DFT results

According to optB88-vdW, a two-dimensional structure of hafnium bismuth telluride (HfBiTe) in R-3m, #166 (2L) has an electron work function of 4.86 eV. According to r2SCAN-L, As replacing Bi (As_{Bi}) in bismuth indium manganese oxide (BiInMn2O6) in R3, #146 (substituted fraction x = 1/4) (remark: doubtful: it includes the strain energy of another functional's geometry) has a substitution energy of 1.48 eV. At the r2SCAN+D3(BJ)-ATM level, a neutral In vacancy (V_{In}) (site 1 of 4) in indium gallium aluminum phosphide (In4Ga3AlP8) in Pm, #6 (supercell size: 32 atoms) (remark: doubtful) shows a theoretical maximum bandgap in the neighbourhood of the Fermi energy of 1.021 eV. According to DFT-PBEsol, Sc2Ir3Ga in P-3m1 has an electronic density of states near the Fermi level (within about 0.4 eV) of 0.208 states/eV per atom. According to BLYP, MgS3TeZn3 in Pm, #6 has a theoretical maximum bandgap in the neighbourhood of the Fermi energy of 1.412 eV and a theoretical E_gap (HOMO-LUMO) of 1.412 eV. At the hybrid DFT (HSE06) level, the (100) surface of Hf3CSb in Cmcm (5.2 Å film) (remark: doubtful: it includes the strain energy of another functional's geometry) shows a specific surface energy of 2.25 J m⁻². At the DFT-PBEsol level, Mo replacing Ti (Mo_{Ti}) (site 2 of 3) in titanium tungsten aluminum carbide (Ti3WAl2C2) in P3m1, #156 (substituted fraction x = 1/12) shows a substitution energy of 0.79 eV. At the DFT (r2SCAN) level, strontium tin oxide (Sr2SnO4) in P42/ncm, #138 shows an enthalpy of formation of -2.64 eV per atom. According to DFT-PBEsol, Ir replacing Cu (Ir_{Cu}) in BC4CuN4 in P-43m, #215 (substituted fraction x = 1/4) has a substitution energy of 1.74 eV. At the DFT-PBEsol level, Ni replacing Co (Ni_{Co}) in a sheet of gold cobalt fluoride (AuCoF6) (substituted fraction x = 1/4) shows an IP of 7.93 eV. At the DFT (r2SCAN) level, Rb4SiO4 in P-1 shows a volume per atom of 20.1 Å³/atom. At the DFT-PBEsol level, cesium thallium antimonide (Cs2TlSb) in Imm2, #44 shows a bulk modulus B_0 of 13 GPa. According to DFT-PBEsol, neutral N in an interstitial position (N_{i}) in Ag2La2SiSn in P3m1, #156 (24-site supercell, all Δμ = 0 relative to the elemental phases) has a defect formation enthalpy ΔH_f of -1.18 eV. According to r2SCAN+D3(BJ), the (010) surface of Al6PAs5 in Cm (18.0 Å film) (remark: doubtful: it includes the strain energy of another functional's geometry) has a specific surface energy of 1.02 J m⁻². According to optB86b-vdW, intermetallic VPd(001) in P4/nmm, #129 (11.9 Å slab) has a theoretical band gap of 0.00 eV. According to r2SCAN+rVV10, W substituting for Nb in 2H-NbSe2 in P63/mmc (1 in 8) has a cell length a of 3.446 Å, a lattice parameter c of 13.00 Å, an average nearest-neighbor distance at the 6-coordinate dopant site of 2.552 Å and a relative change in mean atomic volume of -0.910 %. At the DFT-PBEsol level, intermetallic Ag3ZnIn3 in P63/mmc, #194 shows an enthalpy of formation of 0.02 eV per atom. At the PBEsol+U+SOC level, AsCr2PS8 in Cm, #8 (remark: doubtful: it includes the strain energy of another functional's geometry) shows an energy of mixing ΔE_mix (reference states: CrPS4 and CrAsS4, both in space group C2/m) of 2.300 meV/atom. According to r2SCAN+D3(BJ), BrCl in Cmcm, #63 has a directional harmonic mean hole mass ⟨1/m_h*⟩⁻¹ of 1.591 m_0, an arithmetic mean of the Voigt and Reuss shear moduli of 6.70 GPa, a modulus of elasticity (Hill average) of 16.84 GPa and a Poisson's ratio (Voigt–Reuss–Hill average) of 0.257. At the DFT (LDA) level, a two-dimensional structure of lizardite (H4Mg3O9Si2) in P31m, #157 (2L) (remark: doubtful) shows an electron affinity χ of 1.30 eV. According to DFT (r2SCAN), BaO4Te(001) in P21/c, #14 (13.5 Å slab) has a theoretical minimum direct band gap of 3.103 eV. At the mBEEF level, Al replacing Co (Al_{Co}) in zirconium niobium cobalt silicide (ZrNbCoSi2) in I-4m2, #119 (substituted fraction x = 1/5) shows an electronic density of states near the Fermi level (within about 0.4 eV) of 0.573 states/eV per atom, a spin polarisation of the electronic states near the Fermi level of -2.35 %, a net spin magnetization integrated over the cell of 8.996 Bohr magnetons and a largest on-site spin moment of 1.583 Bohr magnetons. According to DFT-PBEsol, intermetallic MgCoZn12(100) in C2/m, #12 (10.4 Å slab) has an electronic density of states near the Fermi level (within about 0.2 eV) of 0.306 states/eV per atom. At the DFT (LDA) level, AlAsInP(100) in Pmm2, #25 (10.2 Å slab) shows an IP of 5.25 eV.